* orthorhombic MgHg$_{2}$S$_{3}$ in Immm, at the lattice parameters of MgCd$_{2}$S$_{3}$: r²SCAN DOS near E$_{F}$ (about ±0.2 eV) 0.230 states/eV per atom
* tetragonal WPtAg in P4/nmm: PBEsol DOS near E$_{F}$ (about ±0.2 eV) 0.403 states/eV per atom, polycrystalline shear modulus in the Voigt-Reuss-Hill approximation 79.86 GPa, modulus of elasticity (Hill average) 213.1 GPa, elastic constant C$_{11}$ 419.0 GPa, elastic constant C$_{12}$ 112.5 GPa, elastic constant C$_{13}$ 148.3 GPa
* BaAlIn2Ge in Imm2: HSE06 DOS near E$_{F}$ (about ±0.2 eV) 0.275 states/eV per atom, polycrystalline shear modulus in the Voigt-Reuss-Hill approximation 21.49 GPa, modulus of elasticity (Hill average) 55.72 GPa, Poisson's ratio ν$_{H}$ in the Hill approximation 0.296, longitudinal wave velocity of the polycrystalline aggregate 3.586 km s⁻¹, isotropic aggregate V$_{S}$ 1.929 km s⁻¹
* tetragonal In$_{3}$IrAu$_{2}$ in P4/mmm: LDA DOS near E$_{F}$ (about ±0.2 eV) 0.361 states/eV per atom
* ZnSe in Fm-3m, +3% biaxial strain in the (001) plane: PBEsol DOS near E$_{F}$ (about ±0.2 eV) 0.356 states/eV per atom, average Fermi velocity 4.688 10⁵ m/s, energy relative to the unstrained structure 13.75 meV per atom, mean in-plane stress (negative in compression) 3.739 GPa
* tetragonal UNI in P4/nmm: r2SCAN+D3(BJ) (remark: doubtful) DOS near E$_{F}$ (about ±0.2 eV) 0.559 states/eV per atom, spin polarisation in the vicinity of the Fermi level 100 %
* hexagonal WC, under +6.75% shear between [0001] and [11-20]: GW (G0W0@PBEsol) DOS near E$_{F}$ (about ±0.2 eV) 0.130 states/eV per atom
* NaBaTi2O6 in P4/mmm: BEEF-vdW DOS near E$_{F}$ (about ±0.2 eV) 0.524 states/eV per atom